Calculated properties

## Sc₅O₅N (C2/m)
r²SCAN, with independent particles results
193 nm k value of the film: 0.71
film n at 193 nm: 2.56

## ErMn₆Ge₆ (erbium manganese germanide) (P6/mmm)
r²SCAN, with independent particles results
193 nm k value of the film: 2.53
film n at 193 nm: 1.71
thickness for OD 3 at 193 nm: 42 nm

## BaSrBiSbO₆ (R3)
r²SCAN with the gap of HSE06, with independent particles results
193 nm k value of the film: 0.85
film n at 193 nm: 2.01

## Hf₂AsTe₂ (R-3m)
r²SCAN+rVV10, with independent particles results
193 nm k value of the film: 1.97
film n at 193 nm: 1.94
thickness for OD 3 at 193 nm: 54 nm

## orthorhombic ZnSiN₂
r²SCAN with the gap of HSE06, with independent particles results
193 nm k value of the film: 0.22
film n at 193 nm: 2.75

## CaIr₂O₆ (calcium iridium oxide) (P-31m)
r²SCAN with the gap of HSE06, with independent particles results
193 nm k value of the film: 0.48
film n at 193 nm: 2.20

## α-Cu₃V₂O₈ (P-1)
r²SCAN+U with the gap of HSE06, with independent particles results
193 nm k value of the film: 0.94
film n at 193 nm: 2.37

## In₃Te (indium telluride) (Imma)
r²SCAN+rVV10, with independent particles results
193 nm k value of the film: 1.97
film n at 193 nm: 0.70

## Cs₂Ag₂F₅ (cesium silver fluoride) (P4/mmm)
r²SCAN+rVV10, with independent particles results
193 nm k value of the film: 0.22
film n at 193 nm: 1.60

## Ca-Au-In compound Ca₂Au₃In₅ (Cmc2₁)
r²SCAN+rVV10, with independent particles results
193 nm k value of the film: 1.55
film n at 193 nm: 0.83
thickness for OD 3 at 193 nm: 74 nm

## Ba4Ga2O7 (P21/c)
r²SCAN with the gap of HSE06, with independent particles results
193 nm k value of the film: 0.42
film n at 193 nm: 2.48

## RaF₂ (radium fluoride) (Fm-3m)
r²SCAN with the gap of HSE06, with independent particles results
193 nm k value of the film: 0.00
film n at 193 nm: 1.63

## Y₃VO₆ (yttrium vanadium oxide) (R-3)
r²SCAN+U with the gap of HSE06, with independent particles results
193 nm k value of the film: 0.16
film n at 193 nm: 2.32

## BaPd₂O₄ (barium palladium oxide) (I4₁/a)
r²SCAN, with independent particles results
193 nm k value of the film: 0.92
film n at 193 nm: 1.83
thickness for OD 3 at 193 nm: 116 nm

## Sc₃IrO₆ (scandium iridium oxide) (R-3)
r²SCAN with the gap of HSE06, with independent particles results
193 nm k value of the film: 0.17
film n at 193 nm: 2.59

## 3R-CaGe₂
r²SCAN, with independent particles results
193 nm k value of the film: 2.06
film n at 193 nm: 0.98

## Sr₂MgGe₃ (strontium magnesium germanide) (Pnma)
r²SCAN, with independent particles results
193 nm k value of the film: 1.84
film n at 193 nm: 1.06

## Nd3Rh2Ge2 (Pbcm)
r²SCAN, with independent particles results
193 nm k value of the film: 2.10
film n at 193 nm: 1.53
thickness for OD 3 at 193 nm: 52 nm

## ferroelectric LiTaO₃ (R3c)
r²SCAN with the gap of HSE06, with independent particles results
193 nm k value of the film: 1.32
film n at 193 nm: 2.91

## KCu2H3P2O8F2 (C2/m)
r²SCAN+U with the gap of HSE06, with independent particles results
193 nm k value of the film: 0.18
film n at 193 nm: 1.63

## TmPdP (thulium palladium phosphide) (Pnma)
r²SCAN+rVV10, with independent particles results
193 nm k value of the film: 1.72
film n at 193 nm: 2.05

## NbFe2B4 (Immm)
r²SCAN, with independent particles results
193 nm k value of the film: 2.13
film n at 193 nm: 2.26
thickness for OD 3 at 193 nm: 49 nm

## Bi₅Se₈ (bismuth selenide) (F-43m)
r²SCAN, with independent particles results
193 nm k value of the film: 1.77
film n at 193 nm: 0.88
thickness for OD 3 at 193 nm: 65 nm

## MnV₂O₅ (manganese vanadium oxide) (Cmcm)
r²SCAN+U with the gap of HSE06, with independent particles results
193 nm k value of the film: 0.52
film n at 193 nm: 2.32